Simulation summary

1. Ge2TaV2W [P4mm, no. 99]: r2SCAN meta-GGA D(E) averaged from about 0.4 eV below to about 0.4 eV above E_F 0.618 states/eV per atom, maximum zone-centre vibrational frequency of the computational cell 334.0 cm^-1
2. PdSi2Zr2 [C2/m, no. 12]: r2SCAN+SOC D(E) averaged from about 0.4 eV below to about 0.4 eV above E_F 0.561 states/eV per atom
3. SnPb5C2 [I-4]: HSE06 hybrid DFT D(E) averaged from about 0.4 eV below to about 0.4 eV above E_F 0.204 states/eV per atom
4. Ta10TiZr [C2/m, no. 12]: r2SCAN meta-GGA D(E) averaged from about 0.4 eV below to about 0.4 eV above E_F 1.343 states/eV per atom, Voigt–Reuss–Hill shear modulus 55.42 GPa, Hill-averaged Young's modulus 150.7 GPa, maximum zone-centre vibrational frequency of the computational cell 188.2 cm^-1, enthalpy of mixing ΔH_mix from the Cmmm end members TiTa5 and ZrTa5 4.757 meV atom⁻¹, ν_H 0.359
5. GeRu4Zr3 [Im-3m, no. 229]: HSE06 hybrid DFT D(E) averaged from about 0.4 eV below to about 0.4 eV above E_F 0.120 states/eV per atom, Voigt–Reuss–Hill shear modulus 109.3 GPa, Hill-averaged Young's modulus 279.7 GPa, maximum zone-centre vibrational frequency of the computational cell 262.9 cm^-1, enthalpy of mixing ΔH_mix from the Pm-3m end members RuGe and RuZr -70.06 meV atom⁻¹, ν_H 0.279
6. fluorite-type platinum dialuminide [Fm-3m, no. 225]: HSE06 hybrid DFT (remark: doubtful) D(E) averaged from about 0.4 eV below to about 0.4 eV above E_F 0.336 states/eV per atom
7. Ag3CuNi [Cm, no. 8]: SCAN D(E) averaged from about 0.4 eV below to about 0.4 eV above E_F 0.544 states/eV per atom
8. Pt3Ru [Pm-3m, no. 221]: DFT-LDA D(E) averaged from about 0.4 eV below to about 0.4 eV above E_F 1.377 states/eV per atom, mixing energy relative to Pt and Ru in the Fm-3m structure 37.46 meV atom⁻¹
9. Al8CuTiW2 [P312, no. 149]: HSE06 hybrid DFT D(E) averaged from about 0.4 eV below to about 0.4 eV above E_F 0.405 states/eV per atom
10. Ta2NbN3 [P-62c]: r2SCAN meta-GGA D(E) averaged from about 0.4 eV below to about 0.4 eV above E_F 0.116 states/eV per atom
11. B5In2Sb7 [R3m, no. 160]: HSE06 hybrid DFT D(E) averaged from about 0.4 eV below to about 0.4 eV above E_F 0.167 states/eV per atom
12. GeSiTa2Zr2 [Imma, no. 74]: r2SCAN+SOC D(E) averaged from about 0.4 eV below to about 0.4 eV above E_F 0.395 states/eV per atom
13. Mo3Sn2V6Zn [Immm, no. 71], fixed V6Mo3Al2Zn cell: r2SCAN meta-GGA D(E) averaged from about 0.4 eV below to about 0.4 eV above E_F 1.067 states/eV per atom
14. V2MoRuN2 [C2]: GGA-PBEsol (remark: doubtful: it relaxed to a cell whose proportions differ from the given one's by over 8%) D(E) averaged from about 0.4 eV below to about 0.4 eV above E_F 0.669 states/eV per atom, maximum zone-centre vibrational frequency of the computational cell 727.5 cm^-1
15. Hf2N6NbZr3 [P-6m2, no. 187]: OFR2 D(E) averaged from about 0.4 eV below to about 0.4 eV above E_F 0.296 states/eV per atom
16. Co2CuPtTi2W2 [Fmmm, no. 69]: GGA-PBEsol D(E) averaged from about 0.4 eV below to about 0.4 eV above E_F 0.922 states/eV per atom, Voigt–Reuss–Hill shear modulus 92.55 GPa, Hill-averaged Young's modulus 245.8 GPa, maximum zone-centre vibrational frequency of the computational cell 322.6 cm^-1, enthalpy of mixing ΔH_mix from the Pmmm end members TiWCoPt and TiWCoCu 12.24 meV atom⁻¹, ν_H 0.328
17. Al2LaPt3 [P6/mmm, no. 191]: HSE06 hybrid DFT (remark: doubtful) D(E) averaged from about 0.4 eV below to about 0.4 eV above E_F 0.346 states/eV per atom
18. Br4OTlW [C2/m, no. 12]: rVV10 D(E) averaged from about 0.4 eV below to about 0.4 eV above E_F 0.594 states/eV per atom
19. HfRu2Sb2Zr [P-4m2, no. 115]: DFT-LDA D(E) averaged from about 0.4 eV below to about 0.4 eV above E_F 1.054 states/eV per atom, enthalpy of mixing ΔH_mix from the F-43m end members HfRuSb and ZrRuSb -0.417 meV atom⁻¹
20. Au4HfZn [P-1, no. 2]: HSE06 hybrid DFT D(E) averaged from about 0.4 eV below to about 0.4 eV above E_F 0.256 states/eV per atom
21. AlCu [Cmmm, no. 65]: GGA-PBEsol D(E) averaged from about 0.4 eV below to about 0.4 eV above E_F 0.289 states/eV per atom
22. Ta3Li2 [I4/mmm]: GGA-PBEsol D(E) averaged from about 0.4 eV below to about 0.4 eV above E_F 0.750 states/eV per atom
23. L12 TiIr3 [Pm-3m]: r2SCAN+rVV10 D(E) averaged from about 0.4 eV below to about 0.4 eV above E_F 0.696 states/eV per atom
24. Ba3Fe2O9Pb [P-3m1, no. 164]: GGA-PBEsol (remark: not the ground state) D(E) averaged from about 0.4 eV below to about 0.4 eV above E_F 0.285 states/eV per atom, DOS spin polarization near E_F -25.92 %, maximum local spin moment 2.825 μ_B